Computed values

[GGA-PBEsol] cubic VNi7 (Fm-3m, cubic), biaxially strained by +2% in the (001) plane: volume = 10.7 A^3/atom
[PET-OMAD-S (machine-learned potential)] tetragonal BaZrN2 (P4/nmm, tetragonal), [001] axis strained uniaxially by -1.5%: total energy per atom referenced to zero strain = 1.317 meV atom⁻¹, uniaxial stress (+ tensile, − compressive) = -1.610 GPa
[vdW-DF2] trigonal MgMn3Se2Te2 (P3m1, trigonal): theoretical energy gap = 0.21 eV
[r2SCAN meta-GGA] Sr2CaMgCu4P4 (C2/m): formation energy from the elements = -0.84 eV per atom